Simulation summary

When initially clean ZrN(100) after adsorption of 2.4 Cl atoms per nm² (in-plane supercell area: 0.84 nm2) is calculated with r2SCAN+rVV10 (remark: from a provisional projection), the Cl-Zr ICOHP (avg.), added Cl attached to 1 Zr is -4.65 eV and the mean ICOBI per Cl–Zr bond, added Cl with 1 Zr neighbours is 0.76.